- NbAs in I41md, no. 109, free-standing (001) slab, 2.95 nm thick,, 20 atomic planes, different top and bottom terminations (top: Nb), ordered array of 8.3 F adatoms per nm² on the upper surface: r²SCAN (remark: not checked against measurements; for the clean film: magnetic here, unlike the bulk, perhaps spuriously) [E(slab + n F) − E(slab) − (n/2) E(F2)]/n without ZPE -4.64 eV
- reaction of the F⁻ anion with SiF3–OSiH3 (model compound for SiO2) that cleaves the Si–O linkage in water, 1 M etchant, 4 more waters treated explicitly, associative channel: DLPNO-CCSD(T)/CBS//B3LYP-D4 plus ωB97M-V/SMD solvation (remark: this method missed its lab check; in ωB97M-V/SMD it lies below a neighboring minimum, so is no barrier from that side) TS3 Gibbs energy vs. free reactants (2 H transfers, 25 °C) 18.3 kJ mol⁻¹, Gibbs free energy of the fourth transition state (H transfer) relative to the separated reactants at 25 °C 9.7 kJ mol⁻¹
- α-cristobalite SiO2(101) with 4.9 single silanols per nm², reaction O-AlMe(OiPr)* + NH2 → O-AlMe(OCMe2)* + NH3 (hydrogen abstraction by a radical; following O-H* + AlMe2(OiPr) → O-AlMe(OiPr)* + CH4; the grafted Al is bonded to one O and one OH of the surface), 1.63 nm² cell: transition-state theory on r²SCAN+rVV10 (remark: not checked against measurements; depends by tenths of an eV on whether the radical is hydrogen-bonded; depends on whether the radical takes a hydrogen bond; the saddle may be that of another motion) log10 of the rate constant (s⁻¹) for reaction from the adsorbed state at 100 °C 11.0, log10 of the rate constant (s⁻¹) for reaction from the adsorbed state at 200 °C 11.4, log10 of the rate constant (s⁻¹) for reaction from the adsorbed state at 300 °C 11.7, log10 of the rate constant (s⁻¹) for reaction from the adsorbed state at 400 °C 11.9
- Hf_Zr defect 4.3 Å beneath the Si-terminated (021) surface of ZrSi2, lattice parameters c < a < b: rev-vdW-DF2 height of Hf relative to the top atomic plane of the clean surface -4.34 angstrom, deviation of the hafnium atom from the regular lattice position 0.01 angstrom, minimum Hf–Si interatomic distance 2.70 angstrom, q_Bader(Hf) 1.29 e, largest shift in a host atom's position 0.02 angstrom
- TiB2 in P6/mmm, no. 191, AlB2 structure, sheared on the (0001) plane in the [2-1-10] direction, all other stresses zero: r²SCAN shortest Ti–B bond length at peak stress among bonds present in the unstrained crystal 2.23 angstrom, length of the longest original Ti–B bond at the stress maximum 2.78 angstrom, smallest boron–boron separation at maximum stress between atoms that were neighbours at zero strain 1.74 angstrom, length of the longest original B–B bond at the stress maximum 1.75 angstrom
- Ge(100)-(2×1)-H with singly H-terminated dimer atoms, reaction Ge-H* + Ti(OiPr)4 → Ge-OiPr* + TiH(OiPr)3 (ligand's swap with surface hydrogen), in-plane supercell area 1.28 nm²: HSE06-D3(BJ)//r²SCAN+rVV10 (remark: not checked against measurements; crowded by its periodic images) Ea (relative to the adsorbed state) 1.31 eV, ETS − E(separated reactants) 0.33 eV, energy barrier of the reverse surface reaction, from adsorbed products 0.12 eV
- MgO(100) with each replaced O exchanged for 2 F, 2.8 per nm², starting from the bare surface, recoil ejection of F from the surface, single recoil event of 17.41 eV, F knocked outward at 0° to the surface normal, starting 2.01 Å below the highest atom, 4 F-Mg bonds to the substrate, 1.41 nm² supercell at 0 K: r²SCAN molecular dynamics restoring force F acting on the recoiling F atom at 4.09 fs 3.61 eV/Å, restoring force F acting on the recoiling F atom at 8.42 fs 7.11 eV/Å, restoring force F acting on the recoiling F atom at 12.45 fs 6.79 eV/Å, restoring force F acting on the recoiling F atom at 17.79 fs 3.09 eV/Å, restoring force F acting on the recoiling F atom at 24.25 fs 2.20 eV/Å, restoring force F acting on the recoiling F atom at 29.97 fs 1.98 eV/Å
- hydroxylated wurtzite ZnO(0001), with 5.6 bridging OH per nm², O atom (in C3H10NOSn; bonded to H and Sn, and to Zn of the surface) of the adsorbed product of the step O-SnMe(NMe2)2* + H2O → O-SnMe(NMe2)(OH)* + HNMe2 (earlier: SnMe(NMe2)3 binds at O-H and loses NMe2 as HNMe2), coverage 0.92 per nm²: r²SCAN ΔSCF on r²SCAN+rVV10 geometries (remark: not checked against measurements; the slab has an unscreened polarization field; the product may have lower forms) ΔEB(O 1s) relative to O bound to 2 H in H2O(g) -5.24 eV, O 1s initial-state shift vs. O bound to 2 H in H2O(g) -1.62 eV, O 1s BE shift due to final-state effects, referenced to O with 2 bonded H neighbors in H2O vapor -3.62 eV
- InGaZnO4 (amorphous), In atom (neighbours O at 2.15, 2.17, 2.19, 2.40 and 2.59 Å; H at 1.71 Å; nearest metal Zn at 3.00 Å; 1.71 Å from the defect) at an O vacancy holding one H (charge -1; as H on metal; the missing O was bonded to 1 In and 2 Ga; nearest metals Ga at 1.7 Å, Ga at 1.8 Å, In at 2.4 Å, Zn at 2.8 Å and Zn at 3.2 Å): HSE06 on r²SCAN geometries (remark: such values missed their lab check, which had only other elements; a learned potential made the glass; metals trap two of the electrons, and in HSE06 such forms are almost never as stable as charge +1) quadrupole coupling constant C_Q of ¹¹⁵In -472 MHz, electric field gradient asymmetry parameter 0.66
- amorphous In-Ga-Zn-O (In:Ga:Zn = 1:4:1), O atom (bonded to 1 In and 3 Ga at 1.93 to 2.25 Å), pristine, quenched model 5: r²SCAN with semicore states (remark: such values missed their lab check; a learned potential made the glass) ¹⁷O quadrupolar coupling constant C_Q 3.47 MHz
- Pt(CH3)2(CO)2* → Pt(CH2)(CH3)(CO)2* + H* elementary reaction on Si-terminated PtSi ((011) facet, axes b < a < c) with an Pt precoverage of 17.7 per nm², slab cell with a surface area of 1.58 nm²: harmonic transition-state theory on RPBE//rev-vdW-DF2 (remark: an adsorbed state may be short-lived; it may split as it lands; the surface itself rearranges; only an estimate, as no saddle converged; may be too fast, as any rise to the separated fragments isn't counted) log10 of the forward rate constant in s⁻¹ at 200 °C 7.6, log10 of the forward rate constant in s⁻¹ at 300 °C 8.4, log10 of the forward rate constant in s⁻¹ at 400 °C 9.1
- polar orthorhombic HfO2 (space group Pca2_1) with 6.25% of the cations replaced by Al and 6.25% by Ta, (001) layer under equibiaxial strain of 0%, one Hf28Al2Ta2O64 special quasi-random cell, domain-wall-free polarization reversal through the tetragonal phase: LDA (remark: the same calculation in r2SCAN+rVV10 missed its lab check; the tetragonal structure is distorted; real films switch at far lower fields) intrinsic coercive field from the maximum slope of the switching path, forward 13.2 MV/cm, Ec,int from the path's maximum slope, backward direction 16.4 MV/cm